Calculated properties

HgGeO3 (R32), at 6 GPa; DFT-PBEsol; lattice parameter a 5.454 Å; lattice parameter c 13.23 Å; mass density 9.391 g/cm^3; mean NN distance 1.971 Å; shortest Hg nearest-neighbour distance 2.171 Å; maximum first-shell Hg–neighbour separation r_max 2.171 Å
LuYO3 (P3m1); MACE-MPA-0 (machine-learned potential); atomic volume 13 A^3/atom
As6B3Ga2Y (P3m1, No. 156); rev-vdW-DF2; mass density 5.564 g/cm^3; mean NN distance 2.298 Å; lattice parameter a 3.494 Å; lattice parameter c 20.05 Å; average Y-site bond length (6 nearest neighbors) 2.908 Å
RbKCuBr4 (I-4m2); DFT-PBEsol; lattice parameter a 7.919 Å; lattice parameter c 8.152 Å; mass density 3.299 g/cm^3; mean NN distance 2.667 Å
CdI2, sheet, +2% biaxial strain in its plane; DFT-r2SCAN (remark: doubtful); harmonic mean of the directional hole effective masses 0.666 m_0
zinc-blende carborundum, +4.5% biaxial strain parallel to (001), zero out-of-plane strain; GFN1-xTB (tight binding); total energy per atom referenced to zero strain 61.39 meV atom⁻¹; mean in-plane normal stress in the tension-positive convention 17.74 GPa
AlInN4Y2 (P3m1, No. 156), biaxial ε∥ = -1%, (0001) plane; DFT-PBEsol; harmonic mean of the directional hole effective masses 0.445 m_0; total energy per atom referenced to zero strain 1.593 meV atom⁻¹; mean in-plane normal stress in the tension-positive convention -1.609 GPa
Ti4AlCN4 (R3m); PET-OMat-S (machine-learned potential) (remark: without LO-TO splitting); highest Γ-point phonon frequency 745 1/cm